Calculated properties

formula  symmetry  functional  volume [Å³ per atom]
Ga1 Lu4 Mg3  P4/mmm  DFT-PBEsol  23.6